Simulation summary

| formula | space group | case | theory | remark | surface energy [J m⁻²] |
|---|---|---|---|---|---|
| CaFeSn3 | I4mm | (100) surface, 4.7 Å film | SCAN+rVV10 | doubtful: it includes the strain energy of another functional's geometry | 0.71 |